Calculated properties

Zn_3/1T-HfS$_2$ (monolayer), lowest heaped or upright form by r2SCAN+rVV10 -> smallest Zn-Zn separation within the cluster 2.39 Å, nearest-neighbour distance to surface S 2.43 Å, overall charge state of the cluster from Bader charge analysis 0.88 e, net spin magnetisation of the cluster by Hirshfeld partitioning 0.5 μ_B, adhesion energy from a single-point free-cluster reference at the supported geometry (positive if bound) 1.36 eV
Zn5 cluster adsorbed on clean NiAl(110), lowest heaped or upright form by r2SCAN+rVV10 -> smallest Zn-Zn separation within the cluster 2.43 Å, nearest-neighbour distance to surface Ni 2.30 Å, overall charge state of the cluster from Bader charge analysis -0.21 e, net spin magnetisation of the cluster by Hirshfeld partitioning 0.0 μ_B, adhesion energy from a single-point free-cluster reference at the supported geometry (positive if bound) 6.57 eV